formula	symmetry	system	method	remark	ΔE$_f$ [eV]
SrPbSe$_2$	R$\bar{3}$m	neutral Cu interstitial (Cu$_\text{i}$), 28-atom cell, from the pure elements	PBEsol	-	1.92
RbKAgP	Amm2	neutral Ag vacancy, 32-atom cell, from the pure elements	r²SCAN+D3(BJ)-ATM	-	1.59
IrCo$_3$Ag$_3$Cu	P$\bar{4}$m2	neutral Ir-on-Cu antisite defect (Ir$_\text{Cu}$), 32-atom cell, from the pure elements	PET-OMat-S (machine-learned potential)	-	0.11
InSbSe$_3$	-	neutral Se vacancy (V$_\text{Se}$) (next to 1 In and 2 Sb) in a sheet, 20-atom cell, from the pure elements	LDA	doubtful: it includes the strain energy of another functional's geometry	1.50
Sr$_3$RhN$_3$	P6$_3$/m	neutral Sr interstitial (Sr$_\text{i}$), 28-atom cell, from the pure elements	HSE06	doubtful: it includes the strain energy of another functional's geometry	1.98
RbLiBr2	Immm	neutral Li vacancy, 40-atom cell, from the pure elements	PBEsol	-	4.07
Al3B2P3As2	R3m	neutral Al-on-B antisite (next to 1 P), 70-atom cell, from the pure elements	LDA	doubtful: it includes the strain energy of another functional's geometry	-1.40
Al$_7$P$_4$As$_2$Sb	R3m	neutral As-on-Al antisite defect (As$_\text{Al}$) (site 7 of 7), 56-atom cell, from the pure elements	AM05	doubtful: it includes the strain energy of another functional's geometry	2.17
Ta$_4$Cr$_3$	P6/mmm	neutral Ta vacancy (V$_\text{Ta}$) (15-fold site), 28-atom cell, Cr-rich	HSE06	doubtful: it includes the strain energy of another functional's geometry	5.66
Ba$_2$Mg$_4$GaSn$_3$	P$\bar{4}$m2	neutral Mg vacancy (V$_\text{Mg}$) (site 3 of 3), 30-atom cell, from the pure elements	SevenNet-0 (machine-learned potential)	doubtful: the cell's symmetry or starting geometry may have kept it from a lower structure	0.31
Ca2NCl	P63/mmc	neutral N vacancy, 32-atom cell, from the pure elements	MACE-MPA-0 (machine-learned potential)	-	3.89
IrRh$_2$CoO$_8$	Cmmm	neutral Rh vacancy (V$_\text{Rh}$), 24-atom cell, from the pure elements	LDA	doubtful: it includes the strain energy of another functional's geometry	5.20
Ti$_3$Co$_4$Cu	R$\bar{3}$m	neutral Co vacancy (V$_\text{Co}$) (next to 6 Co, 1 Cu and 7 Ti), 32-atom cell, from the pure elements	HSE06	doubtful: it includes the strain energy of another functional's geometry	0.63
Rb2KMnF6	I4/m	neutral F vacancy (4-fold site), 30-atom cell, from the pure elements	HSE06	doubtful: it includes the strain energy of another functional's geometry	3.63
Hf3VC4	Pm-3m	neutral C vacancy (next to 6 Hf), 32-atom cell, from the pure elements	PET-OMAD-S (machine-learned potential)	-	1.86
KCu3Se2	C2/m	neutral Se vacancy (6-fold site), 36-atom cell, from the pure elements	r²SCAN+D4+SOC	doubtful: it includes the strain energy of another functional's geometry	2.50
La$_2$Rh$_3$Al	R$\bar{3}$m	neutral Rh-on-La antisite defect (Rh$_\text{La}$), 24-atom cell, from the pure elements	HSE06	doubtful: it includes the strain energy of another functional's geometry	1.99
Pt5AgZn4	P4/mmm	neutral Ag-on-Pt antisite (site 2 of 3), 40-atom cell, from the pure elements	r²SCAN	-	0.93
CdZnSe$_2$	I$\bar{4}$2d	neutral Se interstitial (Se$_\text{i}$), 32-atom cell, from the pure elements	LDA	doubtful: it includes the strain energy of another functional's geometry	1.23
In$_3$Al$_2$N$_5$	R$\bar{3}$m	neutral N vacancy (V$_\text{N}$) (site 3 of 3), 40-atom cell, from the pure elements	r²SCAN	-	3.17
AcScO$_3$	Imma	neutral O vacancy (V$_\text{O}$) (4-fold site), 30-atom cell, from the pure elements	TM	doubtful: it includes the strain energy of another functional's geometry	6.53
MgAg$_5$Zn	P4/mmm	neutral Ag-on-Mg antisite defect (Ag$_\text{Mg}$), 28-atom cell, from the pure elements	N12	-	0.44
InGaAsSb	P$\bar{4}$m2	neutral Ga-on-In antisite defect (Ga$_\text{In}$), 32-atom cell, from the pure elements	r²SCAN+D3(BJ)	-	-0.05
Fe$_2$Al$_3$	I4/mmm	neutral Fe vacancy (V$_\text{Fe}$), 25-atom cell, Fe-rich	MACE-MPA-0 (machine-learned potential)	-	0.74